Simulation summary

CuRuRhNiAl$_4$ (Pmm2, No. 25), sheared by +0.75% between the [100] and [010] axes
functional: LDA
density of states within about 0.2 eV of the Fermi level: 0.462 states/eV per atom

TaMo$_3$S$_8$ (Pmm2, No. 25), uniaxial strain ε = -2.4% along [001]
functional: r2SCAN+D3(BJ)
volume: 17.9 Å³/atom

SnMo3Se2Te6 (Imm2)
functional: rVV10
density: 6.947 g/cm³
mean distance to the nearest neighbour: 2.763 Å
lattice constant a: 3.455 Å
lattice constant b: 30.26 Å
lattice constant c: 6.082 Å
mean distance from the Sn site to its 6 nearest neighbours: 3.044 Å

Mn2HgSi (P4/mmm)
functional: PBE
remark: without LO-TO splitting
highest zone-center phonon frequency: 340 cm-1

Ti$_3$MoSi$_3$Ge (Pm, No. 6)
functional: r2SCAN
density of states within about 0.2 eV of the Fermi level: 0.576 states/eV per atom

LaMn$_4$C$_4$ (P4$_2$/n, No. 86)
functional: PBE
lattice constant a: 7.107 Å
lattice constant c: 3.633 Å

Li$_2$TlPb (Fm-3m, No. 225), using the Li$_2$CdPb cell parameters
functional: LDA
calculated band gap: 0.00 eV

TiMo$_3$Se$_4$Te$_4$, 2D form
functional: HSE06
remark: doubtful: this k-mesh is coarse for a metal
work function: 5.57 eV